Simulation summary

According to r2SCAN + spin-orbit coupling, electrons in K3PdH5 [P4/mbm] has a highest power factor normalised by the relaxation time at 300 K of 8.4 ×10¹⁰ W/(m K² s), a highest power factor normalised by the relaxation time at 600 K of 21 ×10¹⁰ W/(m K² s) and a highest power factor normalised by the relaxation time at 900 K of 28 ×10¹⁰ W/(m K² s). According to r²SCAN, alpha-LiNbWO6 has a position of the strongest infrared absorption band of 103 cm^-1, an IR intensity of the most intense mode of 3052 km/mol, a combined IR intensity of all vibrational modes of 14328 km/mol and a highest polar longitudinal optical phonon frequency of 980 cm^-1.